DFT results

crystal	case	theory	DOS within ~0.4 eV of E<sub>F</sub> [states/eV per atom]	spin polarisation near the Fermi level [%]	total magnetic moment per cell [μB]	largest local magnetic moment (spin contribution) [μB]
alpha-Fe	substitutional Ta impurity (TaFe), 6.25% Ta	OFR2	0.762	24.81	31.56	2.417